Crystal & System & Functional & Remark & Result \\
\hline
bare Ru(0001) & reaction Ru(acac)2(CO)2 → Ru(acac)2(CO)* + CO* (Ru(acac)2(CO)2 = bis(acetylacetonato)dicarbonylruthenium), 1.57 nm² cell, gas at 10 Pa & transition-state theory on optB88-vdW//r2SCAN+rVV10 & r2SCAN+rVV10 missed its lab check on sticking probabilities; the adsorbed molecule has a nearly broken bond; the product can fall back, so it assumes a further step that takes 1 s & log10(r$_{net}$ / s⁻¹) per site at 150 °C, competing reactions neglected 0.7; log10(r$_{net}$ / s⁻¹) per site at 250 °C, competing reactions neglected 0.8; log10(r$_{net}$ / s⁻¹) per site at 350 °C, competing reactions neglected 0.9; log10(r$_{net}$ / s⁻¹) per site at 450 °C, competing reactions neglected 0.9 \\
amorphous SiO2 with 4.1 OH per nm² & reaction O-H* + MoOF4 → O-MoOF3* + HF at a full inhibitor layer of (dimethylamino)trimethylsilane (bound by SiMe3(NMe2) + H* → SiC3H9* + C2H7N; 2.8 per nm²), less one molecule per cell,, 1.45 nm² cell, gas at 10 Pa & transition-state theory on r2SCAN+rVV10 & not checked against measurements; one patch of a glass that a learned potential made; the slab has a lower form; with estimated vibrations & log10(r$_{net}$ / s⁻¹) per site at 250 °C, competing reactions neglected -1.5; log10(r$_{net}$ / s⁻¹) per site at 400 °C, competing reactions neglected -1.2; log10(r$_{net}$ / s⁻¹) per site at 550 °C, competing reactions neglected -0.9 \\
amorphous Si$_{3}$N$_{4}$, surface groups: 4.3 NH$_{2}$/nm² + 4.3 NH/nm² & reaction C11H19O2* + H* → Hthd at a full inhibitor layer of 2,2,6,6-tetramethyl-3,5-heptanedione (enol) (bound by Hthd + NH2* → C11H19O2* + NH3; 1.7 per nm²), surface cell area 1.16 nm² & transition-state theory on optB88-vdW//r2SCAN+rVV10 & r2SCAN+rVV10 missed its lab check on layers' densities and losses; its edge-sharing tetrahedra may be unusually reactive; no saddle was found; one patch of a glass that a learned potential made; the slab has a lower form & log10(r$_{net}$ / s⁻¹) per site at 150 °C, competing reactions neglected -29.2; log10(r$_{net}$ / s⁻¹) per site at 250 °C, competing reactions neglected -20.0; log10(r$_{net}$ / s⁻¹) per site at 350 °C, competing reactions neglected -13.8; log10(r$_{net}$ / s⁻¹) per site at 450 °C, competing reactions neglected -9.4 \\
bare W(110) slab & reaction [C4H9N]H* + HfCl4 → [C4H9N]HfCl3* + HCl at a full inhibitor layer of butylamine (bound by BuNH2 → C4H10N* + ½ H2; 6.1 per nm²), supercell area 1.48 nm², p$_{gas}$ = 10 Pa & transition-state theory on r2SCAN+rVV10 & not checked against measurements; from a constrained structure, not a true saddle; the final products' energy is unknown; with estimated vibrations & log10(r$_{net}$ / s⁻¹) per site at 150 °C, competing reactions neglected -48.3; log10(r$_{net}$ / s⁻¹) per site at 250 °C, competing reactions neglected -39.2; log10(r$_{net}$ / s⁻¹) per site at 350 °C, competing reactions neglected -33.1 \\
amorphous Al2O3 with 7.2 OH per nm² & reaction Ru(tmm)(CO)3 → Ru(tmm)(CO)2* + CO (Ru(tmm)(CO)3 = tricarbonyl(trimethylenemethane)ruthenium) at a full inhibitor layer of bis(dimethylamino)dimethylsilane (bound by SiMe2(NMe2)2 + H* → SiC4H12N* + C2H7N; 1.8 per nm²), less one molecule per cell,, 1.11 nm² cell, gas at 10 Pa & transition-state theory on rev-vdW-DF2//r2SCAN+rVV10 & not checked against measurements; an unconfirmed saddle; one patch of a glass that a learned potential made; the slab has a lower form; with estimated vibrations & log10(r$_{net}$ / s⁻¹) per site at 150 °C, competing reactions neglected -11.4; log10(r$_{net}$ / s⁻¹) per site at 250 °C, competing reactions neglected -9.3; log10(r$_{net}$ / s⁻¹) per site at 350 °C, competing reactions neglected -7.8 \\
amorphous HfO2 with 6.7 OH per nm² & reaction O-H* + Ru(tmm)(CO)3 → O-Ru(CO)3(tmm·H)* (Ru(tmm)(CO)3 = tricarbonyl(trimethylenemethane)ruthenium) at a full inhibitor layer of acetylacetone (enol) (bound by Hacac + OH* → C5H7O2* + H2O; 3.3 per nm²), less one molecule per cell,, 1.19 nm² cell, gas at 10 Pa & transition-state theory on HSE06-D3(BJ)//r2SCAN+rVV10 & not checked against measurements; a higher saddle may lie on the way; an unconfirmed saddle; one patch of a glass that a learned potential made; the product can fall back, so it assumes a further step that takes 1 s; with estimated vibrations & log10(r$_{net}$ / s⁻¹) per site at 150 °C, competing reactions neglected -27.6; log10(r$_{net}$ / s⁻¹) per site at 250 °C, competing reactions neglected -25.1; log10(r$_{net}$ / s⁻¹) per site at 350 °C, competing reactions neglected -23.4 \\